At the HSE06+D3 level, SbAlCl$_{6}$ [C2/m] (+0.5% biaxial strain in the (010) plane) shows a longest Sb–X distance (X = first-shell neighbor) of 2.317 Å and an out-of-plane strain normal to (010) of -0.040 %.

According to DFT-PBEsol, Fe$_{4}$CoGe$_{2}$ [R-3m] has an electronic density of states near the Fermi level (within about 0.2 eV) of 0.524 states/eV per atom, a spin polarization around the Fermi energy of 19.85 % and a max. atomic spin moment m$_{s}$ of 2.291 μ_B.

According to vdW-DF2, CS$_{2}$ [P4$_{2}$/mnm] (remark: doubtful) has an electron band mass of 1.34 mₑ.

According to BLYP, L12 TiPd$_{3}$ has an electronic density of states near the Fermi level (within about 0.2 eV) of 0.780 states/eV per atom, an average band velocity magnitude at E$_{F}$ of 1.879 10⁵ m/s, a Voigt–Reuss–Hill shear modulus of 71.00 GPa, a Hill Young's modulus E$_{H}$ of 184.7 GPa, an elastic stiffness constant C$_{11}$ of 226.0 GPa and an elastic stiffness constant C$_{12}$ of 118.5 GPa.